DFT results

At the HSE12s level, Hf4NbC2N3 [Cm] shows a D(E) averaged from about 0.2 eV below to about 0.2 eV above EF of 0.236 states/eV per atom.
According to rev-vdW-DF2, a (10-10) film of BiCa (about 13 Å thick, with Mg for the outermost Ca) has a D(E) averaged from about 0.2 eV below to about 0.2 eV above EF of 0.499 states/eV per atom.
At the r2SCAN level, MnGeSe4 [P2/m] shows a D(E) averaged from about 0.2 eV below to about 0.2 eV above EF of 0.236 states/eV per atom, a spin polarisation of the electronic states near the Fermi level of 21.28 % and a highest spin magnetic moment among all atomic sites of 3.228 Bohr magnetons.
At the HSE06 level, the (101) surface of Ti4VGe3 [I4/mcm] (6.6 Å film) shows a D(E) averaged from about 0.2 eV below to about 0.2 eV above EF of 0.522 states/eV per atom.
At the LDA level, SnCu2Sc2 (100) [P4/mbm] (3.5 Å film) shows a D(E) averaged from about 0.2 eV below to about 0.2 eV above EF of 1.012 states/eV per atom.
At the LDA level, RuMgAs [P-62m] shows a D(E) averaged from about 0.2 eV below to about 0.2 eV above EF of 0.409 states/eV per atom.
At the PBEsol level, the (001) surface of PtSbTe [P213] (9.8 Å film) shows a D(E) averaged from about 0.2 eV below to about 0.2 eV above EF of 0.380 states/eV per atom.
At the r2SCAN+rVV10 level, CoRuZrSc (110) [F-43m] (4.5 Å film) shows a D(E) averaged from about 0.2 eV below to about 0.2 eV above EF of 0.704 states/eV per atom.
According to rVV10, PdTa (100) [P4/nmm] (4.9 Å film) has a D(E) averaged from about 0.2 eV below to about 0.2 eV above EF of 0.961 states/eV per atom.
At the PBEsol level, corundum-type Ti2O3 (11-20) [R-3c] (5.0 Å film) shows a D(E) averaged from about 0.2 eV below to about 0.2 eV above EF of 0.536 states/eV per atom.
At the optB88-vdW level, Pd2SrSb2 (100) [P4/nmm] (6.9 Å film) shows a D(E) averaged from about 0.2 eV below to about 0.2 eV above EF of 0.725 states/eV per atom.
At the PBEsol level, a (0001) film of Sc6Sn2O (about 10 Å thick (on the ordered crystal's own axes), with Ga for the outermost Sc) shows a D(E) averaged from about 0.2 eV below to about 0.2 eV above EF of 0.662 states/eV per atom.
According to HSE06, a (100) film of SrMgAg (about 9 Å thick (on the ordered crystal's own axes), with Cd for the outermost Ag) has a D(E) averaged from about 0.2 eV below to about 0.2 eV above EF of 0.667 states/eV per atom.
At the r2SCAN level, a (10-10) film of Zr2NiZn3 (about 9 Å thick (on the ordered crystal's own axes)) shows a D(E) averaged from about 0.2 eV below to about 0.2 eV above EF of 0.638 states/eV per atom, a spin polarisation of the electronic states near the Fermi level of 4.84 % and a highest spin magnetic moment among all atomic sites of 0.751 Bohr magnetons.
At the PBEsol level, Co4Ni [Immm] shows a D(E) averaged from about 0.2 eV below to about 0.2 eV above EF of 1.101 states/eV per atom, a spin polarisation of the electronic states near the Fermi level of -72.64 % and a highest spin magnetic moment among all atomic sites of 1.626 Bohr magnetons.
At the PBEsol level, Al3NiY (010) [Pnma] (4.0 Å film) shows a D(E) averaged from about 0.2 eV below to about 0.2 eV above EF of 0.944 states/eV per atom.